First-principles data

Q: What does r2SCAN give for tetragonal CaAg$_{2}$Au$_{2}$ (space group I4/mmm, #139)?
A: The volume is 21 A^3/atom.

Q: What does r2SCAN+U give for Bi2ZnCoO6 (space group R3)?
A: The volume is 12 A^3/atom.

Task: estimate the r2SCAN result for trigonal ScMgPt$_{2}$Al$_{2}$ (space group P$\bar{3}$m1, #164).
Answer: volume 17 A^3/atom

Task: estimate the r2SCAN result for cubic ZrPdAuZn (space group F$\bar{4}$3m, #216).
Answer: volume 17 A^3/atom